{"compound": "MnFeNi", "space_group": "Imm2", "method": "DFT-PBEsol", "remark": "doubtful; without LO-TO splitting", "highest zone-center phonon frequency [cm-1]": 284}